Formula & Space group & Functional & ε$_2$^inter(3 eV) & ε$_2$^inter(5 eV) \\
\hline
Al$_6$Ta$_{10}$B & No. 162 & r2SCAN meta-GGA & 15 & 9.0 \\